Task: estimate the LDA against the same mixture relaxed again result for trigonal Sr3NiPt5 (P-3m1) (compare: mixture).
Answer: ΔE_LDA vs. competing-phase mixture -13 meV/atom

Q: What does LDA against the same mixture relaxed again give for Ta2NiH3 (Cc) (compare: mixture)?
A: The ΔE_LDA vs. competing-phase mixture is 4 meV/atom.

Q: What does LDA against the same mixture relaxed again give for cubic Co7Al (Im-3m) (compare: mixture)?
A: The ΔE_LDA vs. competing-phase mixture is 139 meV/atom.